Simulation summary

formula & symmetry & system & method & remark & conduction band minimum below the vacuum level [eV] \\
\hline
monoclinic ZrSnS$_4$ & Cm & 2D form, layer number N = 1 & rVV10 & - & 6.47 \\
K6AsBi & P-6m2 & (11-20) surface, 5.9 Å film & PBEsol & - & 1.98 \\
CdSiSb2 & I-42d & (110) surface, 9.0 Å film & r²SCAN & - & 4.45 \\
monoclinic Sn$_2$Te$_5$ (100) & C2/m & film 17.5 angstroms in thickness & PBEsol & - & 4.18 \\
monoclinic ZrSnS$_2$Se$_2$ & Cm & 2D form, 2-layer stack & r²SCAN+D3(BJ) & doubtful & 6.28 \\
Na4CdAs2 & R-3m & (11-20) surface, 7.7 Å film & PBEsol & - & 3.39 \\
hexagonal Li$_6$AsSb (11$\bar{2}$0) & P$\bar{6}$m2 & film 9.0 angstroms in thickness & r²SCAN & - & 2.96 \\
orthorhombic Pb$_3$SeTe$_2$ (100) & Pmmn & film 4.5 angstroms in thickness & HSE03 & - & 3.36 \\